Simulation summary

HfV6Ge6 in P6/mmm, (10-11) surface, 11.7 Å film by HISS -> calculated band gap Eg 0.00 eV
Ba3 Fe2 O9 Ru1 in P-3m1, No. 164 by OFR2 -> calculated band gap Eg 0.00 eV
N2 Ti1 V2 W1(010) surface in Imm2, No. 44, film thickness 8.4 Å by HSE06 hybrid DFT -> calculated band gap Eg 0.00 eV
Cd1 I6 Pb2 in P-31m, No. 162, 2D sheet, 1 layer thick by HSE06+D3 -> calculated band gap Eg 3.38 eV
Au1 Pt2(100) surface in I4/mmm, No. 139, film thickness 8.4 Å by HSE06 hybrid DFT -> calculated band gap Eg 0.00 eV
Br2 Cd1 F1 Tl1 in P2_1/m, No. 11 by HSE06 hybrid DFT -> calculated band gap Eg 4.21 eV
Cs2PdI2Cl4 in I4/mmm, (100) surface, 4.0 Å film by HISS -> calculated band gap Eg 2.75 eV
Al1 Fe1 Mn1 W1 in F-43m, No. 216 by SOGGA -> calculated band gap Eg 0.00 eV